Computed values

## BaTi2O5 [Pnma, no. 62], neutral oxygen vacancy defect
r2SCAN+U results
vacancy-induced Δμ_tot: 2 μ_B

## CaSc2Te4 [R-3m, no. 166]
r²SCAN results
net spin moment: 0.00 μB/atom

## Mg2IrAl3 [P63/mmc, no. 194]
r²SCAN results
volume: 16.6 Å³ per atom

## La3SnN2 [P63/mmc]
r²SCAN results
formation energy per atom: -1.26 eV/atom